r2SCAN run on Zn2SnGeP4 (space group I-4) finished: E_f = -0.28 eV per atom
r2SCAN run on ZrGe2 (space group Cmcm) finished: E_f = -0.63 eV per atom
r2SCAN run on K3Na(SeS)(CO3) (space group P1) finished: E_f = -1.54 eV per atom
r2SCAN+rVV10 run on IrWO5 (space group Pnma) finished: E_f = -1.51 eV per atom
r2SCAN run on CaSr2H6 (space group Pnma, no. 62) finished: E_f = -0.66 eV per atom
r2SCAN run on antiperovskite Mg3SbN finished: E_f = -0.76 eV per atom
r2SCAN+U run on Ti2Fe3SiO10 (space group P1, no. 1) finished: E_f = -2.46 eV per atom
r2SCAN run on CaTi2Te5 (space group C2/m) finished: E_f = -1.06 eV per atom
r2SCAN+rVV10 run on α-NbO2 (space group I41/a), no spin finished: E_f = -2.83 eV per atom [experiment: NbO2 (I41/a): formation enthalpy = -799 kJ/mol (298 K)]
r2SCAN+rVV10 run on IrGd2O5 (space group C2/m, no. 12) finished: E_f = -2.71 eV per atom
r2SCAN run on VTaTi2N6 (space group Pmn21, no. 31) finished: E_f = -1.14 eV per atom
r2SCAN run on AlYSiO5 (space group P21/c, no. 14) finished: E_f = -3.43 eV per atom